{"compound": "Hf2GeSi3N8", "space_group": "Cm, No. 8", "method": "DFT (PBE)", "remark": "doubtful", "formation energy from the elements [eV atom⁻¹]": -0.70}
{"compound": "Pt3PdSi4", "space_group": "Pmc2_1, No. 26", "method": "MACE-MPA-0 (machine-learned potential)", "formation energy from the elements [eV atom⁻¹]": -0.66}